Calculated properties

crystal  space group  case  theory  theoretical minimum direct band gap [eV]
PoHgSe2  C2/m  two-dimensional (2D) nanosheet, 3-layer stack  rVV10  0.560
Pb2BaF5I  P4/nmm  (100)-oriented surface, film 6.0 angstroms in thickness  HISS  4.767
PoSbBr  P3m1  two-dimensional (2D) nanosheet, 2-layer stack  LDA  0.580
ScSeS  P-1  -  HSE06  2.074